complex of one oxygen vacancy and one added fluorine atom near the boundary between an amorphous Al₂O₃ film and bixbyite-phase In₂O₃(001), in the amorphous Al₂O₃, 1.9 Å away from interface 1
functional: hybrid DFT (HSE06)
remark: one site in one model; includes a wider rearrangement of the stack; a lower structure may be missing; not checked against measurements
binding energy (positive if bound) relative to interstitial F 5.2 Å into the amorphous Al2O3 (Fermi level at the VBM of bixbyite In2O3): 1.05 eV